DFT results

(2×2) phase of fcc-site O on Ir(111) at 1/4 ML coverage, P atom (in Cl2P; bonded to 2 Cl, and to O and Ir of the surface) of reacted PCl3 (split into Cl2P (on Ir and O) and Cl (on Ir)), 0.98 nm⁻² coverage by r²SCAN+rVV10 (remark: other products may be lower) -> smallest bond length d(P–Cl) 2.01 Å, longest P–Cl bond length 2.18 Å, distance from adsorbate P to the bonded surface O atom 1.53 Å, distance from adsorbate P to the bonded surface Ir atom 2.23 Å, perpendicular height above the outermost heavy atom of the adsorbate-free substrate 0.9 Å